Calculated properties

According to r2SCAN+rVV10, rhombohedral LaAlO3 (10-14) (distorted by relaxation)/face-centered cubic Al (110) (remark: an idealized interface; this method failed its lab check) has a reciprocal of the frozen-ion interface capacitance per unit area of 0.0 m²/F and an interface contribution to EOT (frozen ions) of 0.0 Å. At the r2SCAN+rVV10 level, orthorhombic YAlO3 (110)/hexagonal Ti (0001), which rearranged (remark: an idealized interface; this method failed its lab check) shows a reciprocal of the frozen-ion interface capacitance per unit area of -1.4 m²/F and an interface contribution to EOT (frozen ions) of -0.5 Å. At the r2SCAN+rVV10 level, rhombohedral Al2O3 (0001)/cubic RuAl (111) (remark: an idealized interface; this method failed its lab check) shows a reciprocal of the frozen-ion interface capacitance per unit area of -1.0 m²/F and an interface contribution to EOT (frozen ions) of -0.4 Å. According to r2SCAN+rVV10, orthorhombic LaScO3 (100)/GdFeO3-type SrRuO3 (100) (remark: an idealized interface; this method failed its lab check) has a reciprocal of the frozen-ion interface capacitance per unit area of 2.0 m²/F and an interface contribution to EOT (frozen ions) of 0.7 Å. At the r2SCAN+rVV10 level, Fm-3m SrF2(111) on Pm-3m NiAl(111) (remark: carriers leaked into the film; an idealized interface; this method failed its lab check) shows a reciprocal of the frozen-ion interface capacitance per unit area of -1.0 m²/F and an interface contribution to EOT (frozen ions) of -0.3 Å. According to r2SCAN+rVV10, trigonal SiO2 (01-11)/body-centered cubic Ta (100) (remark: carriers leaked into the film; an idealized interface; this method failed its lab check) has a reciprocal of the frozen-ion interface capacitance per unit area of -1.3 m²/F and an interface contribution to EOT (frozen ions) of -0.5 Å. According to r2SCAN+rVV10, orthorhombic perovskite YScO3 (110)/hexagonal Ru (10-11) (remark: an idealized interface; this method failed its lab check) has a reciprocal of the frozen-ion interface capacitance per unit area of 0.5 m²/F and an interface contribution to EOT (frozen ions) of 0.2 Å. At the r2SCAN+rVV10 level, rhombohedral AlF3 (10-14)/face-centered cubic Pt (110) (remark: an idealized interface; this method failed its lab check) shows a reciprocal of the frozen-ion interface capacitance per unit area of 0.7 m²/F and an interface contribution to EOT (frozen ions) of 0.2 Å. At the r2SCAN+rVV10 level, zinc-blende BN (110)/cubic CoSi2 (110) (remark: an idealized interface; this method failed its lab check) shows a reciprocal of the frozen-ion interface capacitance per unit area of -1.4 m²/F and an interface contribution to EOT (frozen ions) of -0.5 Å. At the r2SCAN+rVV10 level, orthorhombic Si2CN4 (100)/body-centered cubic Ta (100) (remark: an idealized interface; this method failed its lab check) shows a reciprocal of the frozen-ion interface capacitance per unit area of -3.1 m²/F and an interface contribution to EOT (frozen ions) of -1.1 Å. At the r2SCAN+rVV10 level, orthorhombic perovskite YScO3 (100)/rutile-type IrO2 (100) (remark: an idealized interface; this method failed its lab check) shows a reciprocal of the frozen-ion interface capacitance per unit area of 1.2 m²/F and an interface contribution to EOT (frozen ions) of 0.4 Å. At the r2SCAN+rVV10 level, antiferroelectric PbZrO3 (001) (distorted by relaxation)/face-centered cubic Al (100) (remark: carriers leaked into the film; an idealized interface; this method failed its lab check) shows a reciprocal of the frozen-ion interface capacitance per unit area of -2.1 m²/F and an interface contribution to EOT (frozen ions) of -0.7 Å. According to r2SCAN+rVV10, Fm-3m ZrO2(110), distorted by relaxation, on Im-3m Fe(110) (remark: an idealized interface; this method failed its lab check) has a reciprocal of the frozen-ion interface capacitance per unit area of -0.9 m²/F and an interface contribution to EOT (frozen ions) of -0.3 Å. At the r2SCAN+rVV10 level, orthorhombic ScAlN2 (010)/cubic RuAl (110) (remark: an idealized interface; this method failed its lab check) shows a reciprocal of the frozen-ion interface capacitance per unit area of -1.0 m²/F and an interface contribution to EOT (frozen ions) of -0.3 Å. At the r2SCAN+rVV10 level, Fm-3m MgO(100) on Im-3m Ta(100) (remark: an idealized interface; this method failed its lab check) shows a reciprocal of the frozen-ion interface capacitance per unit area of -0.5 m²/F and an interface contribution to EOT (frozen ions) of -0.2 Å. According to r2SCAN+rVV10, orthorhombic CaZrO3 (100)/body-centered cubic Mo (110) (remark: an idealized interface; this method failed its lab check) has a reciprocal of the frozen-ion interface capacitance per unit area of -2.5 m²/F and an interface contribution to EOT (frozen ions) of -0.9 Å. According to r2SCAN+rVV10, rhombohedral Ga2O3 (0001)/1L-MoSe2 (remark: an idealized interface; this method failed its lab check) has a reciprocal of the frozen-ion interface capacitance per unit area of 6.6 m²/F and an interface contribution to EOT (frozen ions) of 2.3 Å. According to r2SCAN+rVV10, trigonal Ca(OH)2 (0001)/face-centered cubic Al (111) (remark: an idealized interface; this method failed its lab check) has a reciprocal of the frozen-ion interface capacitance per unit area of 4.7 m²/F and an interface contribution to EOT (frozen ions) of 1.6 Å. According to r2SCAN+rVV10, t-HfO2 (101)/hexagonal Co (0001) (remark: an idealized interface; this method failed its lab check) has a reciprocal of the frozen-ion interface capacitance per unit area of -0.6 m²/F and an interface contribution to EOT (frozen ions) of -0.2 Å. According to r2SCAN+rVV10, orthorhombic LaLuO3 (111)/tetragonal Mo2N (101), which rearranged (remark: an idealized interface; this method failed its lab check) has a reciprocal of the frozen-ion interface capacitance per unit area of 1.0 m²/F and an interface contribution to EOT (frozen ions) of 0.3 Å. At the r2SCAN+rVV10 level, cubic La2Hf2O7 (110)/face-centered cubic Rh (110) (remark: an idealized interface; this method failed its lab check) shows a reciprocal of the frozen-ion interface capacitance per unit area of 3.9 m²/F and an interface contribution to EOT (frozen ions) of 1.3 Å. According to r2SCAN+rVV10, trigonal GeO2 (10-10)/hexagonal WN (0001) (remark: an idealized interface; this method failed its lab check) has a reciprocal of the frozen-ion interface capacitance per unit area of -2.3 m²/F and an interface contribution to EOT (frozen ions) of -0.8 Å. At the r2SCAN+rVV10 level, rhombohedral Ga2O3 (0001)/1L-WSe2 (remark: an idealized interface; this method failed its lab check) shows a reciprocal of the frozen-ion interface capacitance per unit area of 5.8 m²/F and an interface contribution to EOT (frozen ions) of 2.0 Å. According to r2SCAN+rVV10, P-3m1 La2O3(0001) on P63/mmc Co(0001) (remark: an idealized interface; this method failed its lab check) has a reciprocal of the frozen-ion interface capacitance per unit area of -1.4 m²/F and an interface contribution to EOT (frozen ions) of -0.5 Å.